At the DFT (PBEsol) level, RbBi2 (I41/amd) shows a volume per atom of 36 Å^3/atom. According to r2SCAN meta-GGA, a (110) surface slab of gallium arsenide (GaAs) (slab thickness of about 10 Å) has an ionization potential (IP) of 5.2 eV.